Simulation summary

We ran r²SCAN-D4//ωB97X-D3(BJ) on the electron-impact fragmentation of CBrI3 gas into the cation CBrI2⁺ and the atomic anion I⁻ (remark: not checked against measurements) and found that its thermochemical threshold E_th(0 K) is 5.90 eV. We ran ωB97M-V//ωB97X-D3(BJ) on the gas-phase dissociative ionization e⁻ + InH3(NMe3) → InH2(NMe3) + H⁺ + 2 e⁻ (remark: not checked against measurements) and found that its thermochemical threshold E_th(0 K) is 16.67 eV. When the gas-phase ion-pair formation e⁻ + SiMe(OSiH3) → SiMe⁺ + SiH3O⁻ + e⁻ is calculated with B2GP-PLYP-D3(BJ)//ωB97X-D3(BJ) (remark: not checked against measurements), the thermochemical threshold E_th(0 K) is 9.18 eV. When the gas-phase dissociative electron attachment e⁻ + GaH2Ph → GaHPh + H⁻ is calculated with r²SCAN-D4//ωB97X-D3(BJ) (remark: not checked against measurements), the thermochemical threshold E_th(0 K) is 2.68 eV. When the gas-phase dissociative ionization e⁻ + AlH2(NEt2) → AlH(NEt2)⁺ + H + 2 e⁻ is calculated with ωB97M-V//ωB97X-D3(BJ) (remark: not checked against measurements), the thermochemical threshold E_th(0 K) is 9.64 eV. When the HfCl3⁺ + SiH3O + 2e⁻ channel in electron ionization of gas-phase HfCl3(OSiH3) is calculated with B2GP-PLYP-D3(BJ)//ωB97X-D3(BJ) (remark: not checked against measurements), the thermochemical threshold E_th(0 K) is 14.00 eV. We ran CCSD(T)//ωB97X-D3(BJ) on the gas-phase electron-impact dissociative ionization e + MgI(NH2) → Mg(NH2)⁺ + I + 2e (remark: not checked against measurements) and found that its thermochemical threshold E_th(0 K) is 10.57 eV. We ran B2GP-PLYP-D3(BJ)//ωB97X-D3(BJ) on the gas-phase dissociative ionization e⁻ + AlCl3(SMe2) → AlCl3 + Me2S⁺ + 2 e⁻ (remark: not checked against measurements) and found that its thermochemical threshold E_th(0 K) is 9.83 eV. We ran PBE0-D3(BJ)//ωB97X-D3(BJ) on the gas-phase dissociative electron attachment e⁻ + InH(NEt2) → In(NEt2) + H⁻ (remark: not checked against measurements) and found that its thermochemical threshold E_th(0 K) is 0.43 eV. When e + (CF3)2C=CH2 → F + CF3C(CF2)CH2+ + 2e (dissociative ionization, gas phase) (parent molecule: hexafluoroisobutene) is calculated with CCSD(T)//ωB97X-D3(BJ), the thermochemical threshold E_th(0 K) is 13.08 eV. When the gas-phase EI fragmentation pathway SnH(CF3) + e⁻ → Sn(CF3) + H⁺ + 2e⁻ is calculated with ωB97M-V//ωB97X-D3(BJ) (remark: not checked against measurements), the thermochemical threshold E_th(0 K) is 16.04 eV. When the gas-phase ion-pair formation e⁻ + SnH2Et2 → SnH2Et⁻ + C2H5⁺ + e⁻ is calculated with CCSD(T)//ωB97X-D3(BJ) (remark: not checked against measurements), the thermochemical threshold E_th(0 K) is 9.09 eV. We ran ωB97M-V//ωB97X-D3(BJ) on the gas-phase ion-pair formation e⁻ + ZnMe(NMe2) → ZnMe⁺ + NMe2⁻ + e⁻ (remark: not checked against measurements) and found that its thermochemical threshold E_th(0 K) is 9.73 eV. We ran PBE0-D3(BJ)//ωB97X-D3(BJ) on the gas-phase dissociative electron attachment e⁻ + nPrCHO → nPr⁻ + HCO (parent molecule: butanal) (remark: not checked against measurements) and found that its thermochemical threshold E_th(0 K) is 3.66 eV. We ran CCSD(T)//ωB97X-D3(BJ) on the electron-impact fragmentation of V(OH)3 gas into the positive ion V(OH)2⁺ and the negative ion OH⁻ (remark: not checked against measurements) and found that its thermochemical threshold E_th(0 K) is 9.86 eV. We ran r²SCAN-D4//ωB97X-D3(BJ) on the electron-impact fragmentation of TaH2F2 gas into the cation TaH2F⁺ and the atomic anion F⁻ (remark: not checked against measurements) and found that its thermochemical threshold E_th(0 K) is 11.32 eV. We ran CCSD(T)//ωB97X-D3(BJ) on the TaCl⁺ + NH2 + 2e⁻ channel in electron ionization of gas-phase TaCl(NH2) (remark: not checked against measurements; a ground state's spin is unsure) and found that its thermochemical threshold E_th(0 K) is 12.11 eV. When the gas-phase dissociative ionization e⁻ + SiHMe(OEt)2 → SiH(OEt)2 + CH3⁺ + 2 e⁻ is calculated with ωB97M-V//ωB97X-D3(BJ) (remark: not checked against measurements), the thermochemical threshold E_th(0 K) is 13.86 eV. When the gas-phase dissociative ionization e⁻ + As(OEt)2 → As(OEt)⁺ + OEt + 2 e⁻ is calculated with PBE0-D3(BJ)//ωB97X-D3(BJ) (remark: not checked against measurements; a structure keeps a stray imaginary mode), the thermochemical threshold E_th(0 K) is 10.73 eV. When the gas-phase dissociative ionization e⁻ + Mo(allyl)(CO) → Mo(allyl)⁺ + CO + 2 e⁻ is calculated with CCSD(T)//ωB97X-D3(BJ) (remark: not checked against measurements; some of this molecule's thresholds have a large triples correction; a ground state's spin is unsure), the thermochemical threshold E_th(0 K) is 7.68 eV. When the gas-phase ion-pair formation e⁻ + SnMeEt → SnMe⁺ + C2H5⁻ + e⁻ is calculated with PBE0-D3(BJ)//ωB97X-D3(BJ) (remark: not checked against measurements), the thermochemical threshold E_th(0 K) is 9.25 eV. When the IrF3⁺ + NH2 + 2e⁻ channel in electron ionization of gas-phase IrF3(NH2) is calculated with ωB97M-V//ωB97X-D3(BJ) (remark: not checked against measurements; includes a large, rough spin-orbit shift; a ground state's spin is unsure), the thermochemical threshold E_th(0 K) is 13.88 eV. We ran ωB97M-V//ωB97X-D3(BJ) on the gas-phase ion-pair formation e⁻ + GaMe2Br → GaMeBr⁺ + CH3⁻ + e⁻ (remark: not checked against measurements) and found that its thermochemical threshold E_th(0 K) is 9.97 eV. When the reaction Te(NCO)2(g) + e⁻ → Te(NCO)(g) + NCO⁺(g) + 2e⁻ is calculated with r²SCAN-D4//ωB97X-D3(BJ) (remark: not checked against measurements), the thermochemical threshold E_th(0 K) is 14.13 eV.